Crystal & Space group & Case & Method & Result \\
\hline
Al9Fe2Ba & P6/mmm & Mn incorporated on the Fe sublattice, 25% Mn & WC & DOS within ~0.4 eV of EF 0.571 states/eV per atom; spin polarisation near the Fermi level -15.96 %; net μ_spin per cell 1.984 μB; largest on-site spin moment 1.173 μB \\
AgTa7 & Im-3m & - & SCAN & ΔHf 0.1 eV per atom \\
Ni2La3N3P2 & I4/mmm & (100) surface, 7.5 Å film & SevenNet-0 (machine-learned potential) & surface energy γ 0.9 J m-2 \\
Ga6Pt4Ca & P-6m2 & - & r2SCAN meta-GGA & DOS within ~0.4 eV of EF 0.354 states/eV per atom \\